Simulation summary

tungstenite (tungsten(IV) sulfide) (P63/mmc, no. 194), Nb substitutional on W adjacent to a N substitutional on S, 2H polytype, at the measured lattice, charge 0, Cs symmetry, local vibrational mode: the highest of 5 | RPBE | harmonic vibrational wavenumber: 614 cm-1